Calculated properties

crystal	symmetry	functional	V/N [Å^3/atom]
CuCd₂GaSe₄	#82	HSE06	25.4